Calculated properties

compound & case & method & remark & segregation energy from the film's middle (negative if favorable) [eV per Sn] \\
\hline
isolated slab with 6 metal-atom layers built from bulk ferroelectric Pca21 ZrO2 in the (001) orientation & c as the polar axis, 1×2 supercell of area 53 Å², positive and negative faces capped with 2 OH⁻ and 2 H⁺ respectively, 1 Zr replaced by Sn in the cation layer nearest the negative face & PBEsol on r²SCAN+rVV10 geometries & the same calculation in r2SCAN+rVV10 missed its lab check & -0.227 \\